Simulation summary

K₄Si₂AsP₃ (#8)
functional: DFT-HSE06
remark: doubtful: it includes the strain energy of another functional's geometry
ΔE_mix vs. Ibam K₂SiP₂ and Ibam K₂SiAs₂: 1.410 meV per atom